Crystal, Space group, Case, Method, Remark, Energy of substitution [eV]
Hf2Sn2S7Te, Cm, "Sb on the Hf site (Sb_Hf), 1 in 4", WC, doubtful: it includes the strain energy of another functional's geometry, 3.78
In3GaSe2S2, P3m1, "Zn on the Ga site (Zn_Ga), under -3% of biaxial strain in the (0001) plane, 1 in 4", MACE-MPA-0+D3(BJ) (machine-learned potential), -, 0.72
Ge7Si5, R3, "As on the Si site (As_Si) (site 1 of 5), 1 in 10", revTPSS, doubtful: it includes the strain energy of another functional's geometry, 0.47
alpha-cristobalite GeO2, P41212, "N on the O site (N_O), 1 in 16", RPBE, doubtful: it includes the strain energy of another functional's geometry, 4.51
MgCdZnO3, P3m1, "Bi on the Mg site (Bi_Mg), under -1% of biaxial strain in the (0001) plane, 1 in 4", SCAN, doubtful: it includes the strain energy of another functional's geometry, 7.36
CsAg4Se3, P4/mmm, "Cl on the Se site (Cl_Se) (4-fold site), 1 in 12", r2SCAN meta-GGA, -, -1.44
In5P2As3, Cm, "Pb on the In site (Pb_In) (next to 3 As and 1 P), 1 in 15", DFT (PBEsol), doubtful: it includes the strain energy of another functional's geometry, 1.24
Mg2SnSiN4, C2, "Ga on the Si site (Ga_Si), 1 in 4", MACE-MPA-0+D3(BJ) (machine-learned potential), -, 3.33
wilkmanite (Ni3Se4), C2/m, "Br substituting for Se (4-fold site), 1 in 16", PET-OMAD-S (machine-learned potential), -, 0.30
PbSnSe2, R-3m, "Ga on the Pb site (Ga_Pb), 1 in 7", DFT (PBE), doubtful, 0.82
BaSrTi2O6, I4mm, "F on the O site (F_O) (6-fold site), 1 in 18", SevenNet-0 (machine-learned potential), -, -0.59
TaNbVN3, P3m1, "Sb on the Ta site (Sb_Ta), 1 in 4", SevenNet-0 (machine-learned potential), -, 4.67
Ti2NbVO8, P1, "Pb on the Ti site (Pb_Ti) (site 2 of 2), 1 in 6", r2SCAN meta-GGA, doubtful: it includes the strain energy of another functional's geometry, 6.31
C11b Hf2Cu, -, "Ni on the Cu site (Ni_Cu), under -0.8% of biaxial strain in the (001) plane, 1 in 9", DFT (PBEsol), -, -0.52
HfTiC2, Pmmn, "Mn on the Ti site (Mn_Ti), 1 in 8", PET-OMat-S (machine-learned potential), -, 2.90
Ta2NbC3, I4/mmm, "B on the C site (B_C) (next to 4 Nb and 2 Ta), 1 in 15", DFT (PBE), -, 0.04
Nb3Al8, C2/m, "Zn on the Al site (Zn_Al) (site 2 of 4), 1 in 24", PET-MAD-S 1.6 (machine-learned potential), -, 0.46
InAlPAs, Pmm2, "Te on the P site (Te_P), 1 in 8", RPBE, doubtful: it includes the strain energy of another functional's geometry, 1.18
rock-salt HfN, -, "P on the N site (P_N), 1 in 16", DFT (PBEsol), doubtful: it includes the strain energy of another functional's geometry, 3.78
TiNb4AlC2, P-6m2, "Cd on the Al site (Cd_Al), 1 in 4", DFT (PBE), doubtful: it includes the strain energy of another functional's geometry, 1.21
beta-InSe, -, "Cl on the Se site (Cl_Se), 1 in 16", optB88-vdW, doubtful: it includes the strain energy of another functional's geometry, 0.04
bcc In, -, "substitutional Pb dopant (Pb_In), 1 in 32", r2SCAN meta-GGA, -, 0.11
MnPtNi6, Fm-3m, "Fe on the Mn site (Fe_Mn), 1 in 4", DFT (PBEsol), -, 0.09
SnSi2Ge3, P1, "Ga substituting for Sn (site 2 of 2), 1 in 4", MACE-MPA-0 (machine-learned potential), -, -0.25